First-principles data

formula; symmetry; system; method; remark; density of states N(E) averaged over approximately E_F ± 0.2 eV [states/eV per atom]
Ir2SrSi2; -; film, in (100) orientation,, ≈8-Å-thick layer, indices in the ordered crystal's lattice basis; r²SCAN; -; 0.530
Pd5S2; No. 15; (001)-oriented surface, 13.4 Å thick; N12; -; 0.484
BaGa2Ge2; Cmcm; -; HSEsol; -; 0.102
Al3ZnY4; No. 123; (110)-oriented surface, 7.5 Å thick; PBEsol; doubtful; 1.017